Relaxed structures from a DFT study of interstitial C in SiC (F-43m); 3C polytype

They can include metastable forms, forms that only their symmetry keeps from distorting, and reference structures, such as a clean host or a free molecule. Many lattices were held, and may come from another functional. Learned potentials proposed many of the starting structures, and made any amorphous part.

A supercell with the defect (46 C and 45 Si atoms, charge +2), relaxed in r2SCAN:
91
Lattice="6.535 6.535 -4.3567 -6.535 4.3567 -6.535 -6.535 4.3567 6.535" pbc="T T T"
C -1.085 9.8 -9.809
Si -2.185 10.882 -8.73
C -1.074 7.625 -7.638
C -3.263 9.809 -7.635
C 1.082 9.802 -7.623
Si -4.352 6.531 -6.574
Si -2.14 8.729 -6.576
Si -4.345 10.932 -6.578
Si -0.009 6.576 -6.489
Si 2.168 8.71 -6.539
Si 0.008 10.885 -6.537
C -5.435 5.398 -5.506
C -3.222 7.617 -5.503
C -5.455 9.849 -5.501
C -3.259 11.985 -5.453
C -5.439 14.141 -5.467
C -1.101 5.452 -5.431
C 1.089 7.642 -5.426
C -1.087 9.812 -5.449
Si -6.678 6.388 -4.586
Si -4.21 8.861 -4.58
Si 2.175 6.535 -4.35
Si -2.164 10.908 -4.359
Si -4.354 13.071 -4.361
Si -4.374 4.347 -4.347
Si -0.004 4.358 -4.348
Si -2.173 6.548 -4.346
Si -0.001 8.724 -4.347
Si -6.517 10.903 -4.345
C -5.444 7.621 -3.898
C -1.093 3.265 -3.268
C 1.086 5.446 -3.269
C -7.61 5.459 -3.28
C -3.285 5.46 -3.256
C -1.093 7.63 -3.267
C 3.267 7.626 -3.271
C -7.606 9.79 -3.255
C -3.279 9.793 -3.276
C -5.435 11.982 -3.268
C 1.083 9.797 -3.247
C -5.446 7.629 -2.634
Si -2.169 4.343 -2.179
Si 2.178 4.359 -2.188
Si -8.718 6.545 -2.183
Si 0.001 6.536 -2.188
Si -2.168 8.708 -2.177
Si 2.18 8.712 -2.18
Si -8.722 10.905 -2.179
Si -4.361 10.903 -2.177
Si -0.003 10.889 -2.163
Si -6.528 13.072 -2.189
Si -4.211 6.391 -1.949
Si -6.678 8.861 -1.945
C -1.093 1.081 -1.101
C -3.283 3.269 -1.102
C 1.089 3.268 -1.098
C -1.093 5.451 -1.098
C 1.084 7.632 -1.109
C -9.798 9.797 -1.098
C -1.098 9.797 -1.088
C -3.274 11.975 -1.086
C -5.46 5.403 -1.029
C -7.67 7.613 -1.028
C -3.222 7.635 -1.029
C -5.434 9.85 -1.026
Si -2.214 2.162 -0.044
Si -4.348 4.319 0.045
Si -0.003 4.362 -0.039
Si -6.544 6.529 0.045
Si -2.137 6.524 0.043
Si -8.754 8.724 0.044
Si -4.349 8.721 0.044
Si 0 8.706 -0.009
Si -2.185 10.885 -0.003
C -1.132 3.278 1.031
C -7.633 5.441 1.108
C -3.257 5.441 1.103
C -9.82 7.623 1.11
C -5.447 7.623 1.1
C -1.071 7.622 1.109
C -3.263 9.807 1.104
Si -0.008 10.849 2.13
Si -2.181 4.346 2.188
Si -8.723 6.532 2.19
Si -4.356 6.53 2.187
Si -2.176 8.711 2.183
C -3.264 3.265 3.266
C -5.446 5.443 3.269
C -3.266 7.623 3.266
Si -4.357 4.353 4.349
Si -6.537 6.529 4.35

A supercell with the defect (46 C and 45 Si atoms, charge +2), relaxed in HSE06:
91
Lattice="6.535 6.535 -4.3567 -6.535 4.3567 -6.535 -6.535 4.3567 6.535" pbc="T T T"
C -1.085 9.8 -9.809
Si -2.187 10.881 -8.73
C -1.073 7.624 -7.638
C -3.264 9.808 -7.633
C 1.081 9.801 -7.623
Si -4.353 6.531 -6.572
Si -2.14 8.728 -6.576
Si -4.347 10.932 -6.578
Si -0.008 6.577 -6.489
Si 2.168 8.71 -6.539
Si 0.008 10.884 -6.536
C -5.435 5.398 -5.505
C -3.222 7.617 -5.502
C -5.454 9.848 -5.5
C -3.259 11.984 -5.453
C -5.438 14.141 -5.467
C -1.1 5.451 -5.433
C 1.09 7.643 -5.425
C -1.088 9.811 -5.448
Si -6.684 6.382 -4.588
Si -4.203 8.867 -4.582
Si 2.175 6.535 -4.35
Si -2.163 10.909 -4.359
Si -4.354 13.071 -4.361
Si -4.374 4.345 -4.347
Si -0.003 4.358 -4.349
Si -2.172 6.547 -4.347
Si 0 8.724 -4.346
Si -6.517 10.904 -4.345
C -5.444 7.621 -3.896
C -1.092 3.265 -3.268
C 1.086 5.446 -3.269
C -7.612 5.457 -3.278
C -3.283 5.458 -3.258
C -1.092 7.629 -3.267
C 3.267 7.626 -3.271
C -7.608 9.791 -3.257
C -3.277 9.794 -3.274
C -5.435 11.983 -3.268
C 1.083 9.797 -3.247
C -5.447 7.63 -2.638
Si -2.168 4.342 -2.179
Si 2.178 4.359 -2.188
Si -8.719 6.545 -2.182
Si 0.001 6.536 -2.188
Si -2.167 8.708 -2.177
Si 2.179 8.712 -2.18
Si -8.723 10.905 -2.179
Si -4.361 10.905 -2.176
Si -0.003 10.889 -2.163
Si -6.528 13.072 -2.19
Si -4.206 6.386 -1.948
Si -6.684 8.867 -1.944
C -1.093 1.082 -1.1
C -3.284 3.27 -1.103
C 1.089 3.268 -1.098
C -1.093 5.451 -1.098
C 1.084 7.632 -1.109
C -9.798 9.797 -1.097
C -1.097 9.798 -1.087
C -3.274 11.975 -1.086
C -5.459 5.404 -1.031
C -7.67 7.614 -1.029
C -3.222 7.635 -1.03
C -5.434 9.85 -1.027
Si -2.215 2.163 -0.044
Si -4.349 4.319 0.044
Si -0.002 4.361 -0.037
Si -6.543 6.53 0.043
Si -2.137 6.525 0.043
Si -8.755 8.723 0.045
Si -4.35 8.72 0.042
Si 0 8.705 -0.009
Si -2.185 10.885 -0.003
C -1.132 3.278 1.032
C -7.632 5.442 1.107
C -3.257 5.441 1.102
C -9.82 7.623 1.11
C -5.447 7.623 1.099
C -1.071 7.622 1.109
C -3.263 9.807 1.103
Si -0.007 10.849 2.13
Si -2.183 4.346 2.187
Si -8.722 6.532 2.19
Si -4.356 6.531 2.187
Si -2.176 8.712 2.182
C -3.265 3.265 3.266
C -5.446 5.444 3.27
C -3.267 7.624 3.266
Si -4.357 4.353 4.349
Si -6.537 6.529 4.351

A supercell with the defect (46 C and 45 Si atoms, charge +2), relaxed in PBEsol:
91
Lattice="6.535 6.535 -4.3567 -6.535 4.3567 -6.535 -6.535 4.3567 6.535" pbc="T T T"
C -1.084 9.8 -9.808
Si -2.185 10.882 -8.729
C -1.072 7.623 -7.639
C -3.263 9.808 -7.634
C 1.081 9.801 -7.623
Si -4.352 6.53 -6.573
Si -2.14 8.729 -6.576
Si -4.345 10.932 -6.578
Si -0.009 6.577 -6.488
Si 2.168 8.71 -6.539
Si 0.006 10.884 -6.537
C -5.431 5.395 -5.508
C -3.22 7.613 -5.505
C -5.458 9.851 -5.503
C -3.259 11.984 -5.452
C -5.437 14.14 -5.468
C -1.1 5.451 -5.433
C 1.09 7.643 -5.424
C -1.088 9.81 -5.448
Si -6.68 6.385 -4.587
Si -4.207 8.864 -4.581
Si -2.165 10.907 -4.358
Si -4.353 13.071 -4.361
Si -4.374 4.346 -4.346
Si -0.003 4.358 -4.349
Si -2.173 6.546 -4.347
Si 2.176 6.536 -4.35
Si -0.002 8.724 -4.346
Si -6.518 10.903 -4.345
C -5.444 7.621 -3.902
C -1.092 3.265 -3.269
C 1.087 5.446 -3.269
C -7.611 5.457 -3.277
C -3.284 5.458 -3.26
C -1.093 7.629 -3.268
C 3.268 7.626 -3.27
C -7.607 9.791 -3.258
C -3.278 9.794 -3.273
C -5.434 11.983 -3.269
C 1.082 9.797 -3.246
C -5.447 7.629 -2.628
Si -2.17 4.344 -2.18
Si 2.178 4.359 -2.188
Si -8.718 6.544 -2.183
Si 0 6.536 -2.189
Si -2.168 8.709 -2.177
Si 2.181 8.713 -2.18
Si -8.722 10.904 -2.18
Si -4.36 10.904 -2.176
Si -0.003 10.889 -2.162
Si -6.527 13.072 -2.19
Si -4.209 6.388 -1.948
Si -6.681 8.864 -1.944
C -1.092 1.082 -1.1
C -3.284 3.271 -1.104
C 1.09 3.268 -1.098
C -1.094 5.452 -1.1
C 1.083 7.632 -1.109
C -9.797 9.797 -1.099
C -1.098 9.798 -1.087
C -3.274 11.976 -1.085
C -5.463 5.401 -1.028
C -7.672 7.61 -1.026
C -3.22 7.639 -1.028
C -5.431 9.853 -1.025
Si -2.214 2.162 -0.044
Si -4.347 4.319 0.045
Si -0.003 4.362 -0.038
Si -6.544 6.528 0.043
Si -2.137 6.524 0.043
Si -8.755 8.724 0.045
Si -4.349 8.721 0.042
Si -0.001 8.706 -0.01
Si -2.185 10.885 -0.003
C -1.134 3.282 1.03
C -7.633 5.44 1.109
C -3.258 5.442 1.102
C -9.82 7.622 1.111
C -5.447 7.623 1.099
C -1.071 7.623 1.109
C -3.263 9.808 1.104
Si -0.008 10.848 2.13
Si -2.181 4.347 2.188
Si -8.722 6.532 2.191
Si -4.356 6.531 2.186
Si -2.176 8.712 2.183
C -3.264 3.264 3.266
C -5.445 5.444 3.27
C -3.266 7.624 3.266
Si -4.356 4.353 4.349
Si -6.537 6.53 4.351

A supercell with the defect (46 C and 45 Si atoms, charge +2), relaxed in RPBE:
91
Lattice="6.535 6.535 -4.3567 -6.535 4.3567 -6.535 -6.535 4.3567 6.535" pbc="T T T"
C -1.084 9.8 -9.808
Si -2.184 10.883 -8.729
C -1.072 7.624 -7.639
C -3.263 9.808 -7.634
C 1.081 9.801 -7.623
Si -4.351 6.53 -6.574
Si -2.14 8.729 -6.576
Si -4.345 10.932 -6.578
Si -0.009 6.577 -6.488
Si 2.168 8.71 -6.539
Si 0.006 10.884 -6.537
C -5.431 5.395 -5.508
C -3.22 7.613 -5.505
C -5.459 9.851 -5.503
C -3.259 11.984 -5.452
C -5.437 14.14 -5.468
C -1.1 5.451 -5.432
C 1.09 7.643 -5.424
C -1.088 9.811 -5.448
Si -6.681 6.384 -4.588
Si -4.206 8.864 -4.582
Si -2.165 10.907 -4.358
Si -4.353 13.071 -4.361
Si -4.373 4.346 -4.346
Si -0.003 4.358 -4.349
Si -2.173 6.546 -4.347
Si 2.176 6.536 -4.35
Si -0.002 8.724 -4.346
Si -6.518 10.903 -4.345
C -5.444 7.621 -3.903
C -1.092 3.265 -3.268
C 1.087 5.446 -3.269
C -7.611 5.458 -3.277
C -3.285 5.459 -3.26
C -1.093 7.63 -3.268
C 3.267 7.626 -3.27
C -7.606 9.791 -3.258
C -3.279 9.793 -3.273
C -5.434 11.983 -3.269
C 1.082 9.797 -3.246
C -5.447 7.629 -2.627
Si -2.17 4.344 -2.18
Si 2.178 4.359 -2.188
Si -8.719 6.544 -2.183
Si 0 6.536 -2.189
Si -2.168 8.709 -2.178
Si 2.181 8.713 -2.18
Si -8.721 10.904 -2.18
Si -4.36 10.904 -2.177
Si -0.003 10.889 -2.162
Si -6.527 13.072 -2.19
Si -4.208 6.387 -1.947
Si -6.682 8.865 -1.943
C -1.092 1.082 -1.1
C -3.284 3.271 -1.104
C 1.09 3.268 -1.098
C -1.094 5.452 -1.1
C 1.083 7.632 -1.109
C -9.797 9.796 -1.099
C -1.098 9.798 -1.087
C -3.274 11.976 -1.085
C -5.464 5.4 -1.028
C -7.672 7.609 -1.026
C -3.22 7.639 -1.028
C -5.431 9.853 -1.025
Si -2.214 2.162 -0.044
Si -4.347 4.319 0.045
Si -0.003 4.362 -0.038
Si -6.545 6.528 0.044
Si -2.137 6.524 0.043
Si -8.755 8.724 0.044
Si -4.349 8.721 0.043
Si -0.001 8.706 -0.01
Si -2.185 10.885 -0.003
C -1.135 3.282 1.03
C -7.633 5.44 1.109
C -3.258 5.442 1.102
C -9.82 7.622 1.111
C -5.447 7.623 1.099
C -1.071 7.623 1.11
C -3.263 9.808 1.105
Si -0.008 10.848 2.13
Si -2.181 4.347 2.188
Si -8.722 6.532 2.191
Si -4.356 6.531 2.187
Si -2.176 8.712 2.183
C -3.264 3.264 3.266
C -5.445 5.444 3.27
C -3.266 7.624 3.266
Si -4.356 4.353 4.349
Si -6.537 6.53 4.351
